DFT results

Sc<sub>2</sub>Zr<sub>2</sub>Ag [I4/mmm] by SevenNet-l3i5 (machine-learned potential) => energy of formation -0.15 eV/atom
Ni2AuAgSn4 [C2/m] by hybrid DFT (HSE06) => energy of formation -0.17 eV/atom
Ti<sub>4</sub>Mo<sub>4</sub>C<sub>3</sub>N<sub>5</sub> [P3m1] by hybrid DFT (HSE06) (remark: doubtful: it includes the strain energy of another functional's geometry) => energy of formation -0.73 eV/atom
Nb5WPtAl [Pmm2] by DFT (r2SCAN) => energy of formation -0.30 eV/atom
ordered Nb<sub>3</sub>Se<sub>0.75</sub>S<sub>0.25</sub> [Fm-3] by DFT-LDA (remark: doubtful: it includes the strain energy of another functional's geometry) => energy of formation -0.26 eV/atom
Ba<sub>3</sub>Al<sub>2</sub>Bi<sub>4</sub> [C2/m] by DFT (PBEsol) => energy of formation -0.60 eV/atom
ordered Ge<sub>0.4</sub>Si<sub>0.6</sub> [C2/c] by TM (remark: doubtful: it includes the strain energy of another functional's geometry) => energy of formation 0.01 eV/atom
La2PtSi [P21/m] by vdW-DF3-opt1 => energy of formation -0.91 eV/atom
Mo<sub>3</sub>Co<sub>2</sub>NiSi<sub>3</sub> [P3m1] by MS-B86bl (remark: doubtful: it includes the strain energy of another functional's geometry) => energy of formation 0.06 eV/atom
Ba<sub>2</sub>Mn<sub>2</sub>AlIn<sub>5</sub> [I4/mmm] by DFT (PBEsol) (remark: not the ground state) => energy of formation -0.15 eV/atom
Ta<sub>4</sub>C<sub>2</sub>Se<sub>3</sub>S [Pm] by OFR2 (remark: doubtful: it includes the strain energy of another functional's geometry) => energy of formation -0.93 eV/atom
BiInSb<sub>2</sub>Se<sub>6</sub> [Cm] by SCAN+rVV10 (remark: doubtful: it includes the strain energy of another functional's geometry) => energy of formation -0.34 eV/atom
TaMoReS<sub>6</sub> [Cm] by r²SCAN+D3(BJ) => energy of formation -1.05 eV/atom
HfRuNiSi2 [I-4m2] by MACE-MPA-0 (machine-learned potential) => energy of formation -0.74 eV/atom
θ-TaN [P-6m2] by DFT (PBEsol) => energy of formation -1.38 eV/atom; vs measured: TaN (phase not stated): formation enthalpy = -58.2 kcal/mol, or -1.26 eV/atom (298 K)
BaCuCrTeS<sub>2</sub> [P2<sub>1</sub>/m] by DFT (PBEsol) => energy of formation -0.91 eV/atom